| crystal | space group | case | theory | remark | result |
|---|---|---|---|---|---|
| β-Si3N4 | - | Se-on-N substitution, charge -3, on the N site with 3 Si at 1.73 to 1.74 Å, atom: Si with 3 N at 1.93 to 2.00 Å, 1 Se at 2.30 Å and 2 Si at 2.47 Å, 1.2 Å from the defect | r2SCAN ΔSCF | such values missed their lab check; the frozen core may make Si's shifts 10 to 20% too large | core-level Si 2p binding-energy shift (relative to the perfect crystal) -2.68 eV; initial-state part of the Si 2p shift (relative to the perfect crystal) -1.80 eV; final-state (screening) part of the Si 2p shift (relative to the perfect crystal) -0.88 eV |
| perovskite modification of BaZrO3 | - | (111) film at -2% biaxial strain, space group P-1 | r2SCAN+rVV10 | not checked against measurements; its symmetry isn't settled | share of O in the valence band edge 0.99; share of Zr in the conduction band edge 0.87; share of Ba in the conduction band edge 0.08; share of O in the conduction band edge 0.05 |
| the reaction BHOC(CH3)(CHC(CH3)(O))* → acac* + BH* on Co(0001) | - | acac: acetylacetonate | rev-vdW-DF2 | - | B-O distance in the transition state (breaking bond) 1.85 Å; magnitude of the transition state's imaginary frequency (rigid slab) 321 cm-1; net Bader charge on the adsorbate in the transition state -1.07 e; zero-point correction to the forward barrier -0.04 eV |
| alpha-quartz SiO2 | P3221 | N on O's site next to P on Si's site, charge -1, spin 1/2, about C1 symmetry, nucleus: O with 1 Si at 1.60 Å and 1 P at 1.79 Å, 1.79 Å from the atom with the most spin | r2SCAN on HSE06 geometries | this charge is never the stable one; in a test radical the isotropic part was over 25% off the all-electron value | isotropic ¹⁷O hyperfine coupling a -126 MHz; axial ¹⁷O hyperfine coupling b (A∥ = a + 2b) -32.3 MHz |